{"compound": "Ga2Al2PSb3", "space_group": "Cm", "system": "(010) facet, film thickness 4.2 Å", "method": "HSE06 hybrid DFT", "electron affinity [eV]": 3.5}
{"compound": "rocksalt ThGe", "system": "In_Ge, sublattice concentration 1/16", "method": "GGA-PBEsol", "density of states within about 0.4 eV of the Fermi level [states/eV per atom]": 0.451}
{"compound": "Cu6Ru6Nb3Ir", "space_group": "P3m1", "method": "DFT-LDA", "remark": "doubtful: it includes the strain energy of another functional's geometry", "energy of mixing from Cu3Ru3Ir2 and Cu3Ru3Nb2 in the P-3m1 structure [meV/atom]": 17.88}
{"compound": "Rb2MgMnF6", "space_group": "P4/mmm", "system": "Ca_Mg, sublattice concentration 1/4", "method": "HSE06 hybrid DFT", "remark": "not the ground state; doubtful: it includes the strain energy of another functional's geometry", "substitution energy [eV]": -1.0}
{"compound": "BaBePH", "space_group": "P3m1", "system": "(11-20) facet, film thickness 13.9 Å", "method": "r²SCAN+D4", "electron affinity [eV]": 2.0}
{"compound": "AsNbO4", "space_group": "P-1", "system": "Ni_As, sublattice concentration 1/6", "method": "HSE06 hybrid DFT", "remark": "doubtful: this method may have relaxed the cell to another structure than the given one", "calculated widest gap near the Fermi level [eV]": 1.652, "calculated gap between filled and empty levels [eV]": 1.239}
{"compound": "Rb2PdF3Cl", "space_group": "Amm2", "system": "(110) facet, film thickness 7.1 Å", "method": "HSE06 hybrid DFT", "ionization potential [eV]": 6.1}
{"compound": "NaLaHf2O6", "space_group": "Imm2", "system": "neutral La-on-Hf antisite, 30-atom cell", "method": "r²SCAN+D3(BJ)", "net spin moment of the cell [μB]": 1, "largest spin moment on one atom [μB]": 0.493}
{"compound": "Ta3VCr2Co2", "space_group": "I4mm", "method": "HSE06 hybrid DFT", "calculated band gap [eV]": 0.0}
{"compound": "ZrIr2Ni", "space_group": "P4/mmm", "system": "Ag_Ni, sublattice concentration 1/8", "method": "BLYP", "density of states within about 0.4 eV of the Fermi level [states/eV per atom]": 0.799}
{"compound": "BaSr2CaSe4", "space_group": "P2/m", "system": "neutral V_Se (next to 2 Ba, 1 Ca and 3 Sr), pure-element reservoirs, 32-atom supercell", "method": "r2SCAN meta-GGA", "formation energy [eV]": 5.1}
{"compound": "Nb2WMo6", "space_group": "C2/m", "system": "(100) facet, film thickness 12.1 Å", "method": "GGA-PBEsol", "density of states within about 0.2 eV of the Fermi level [states/eV per atom]": 0.681}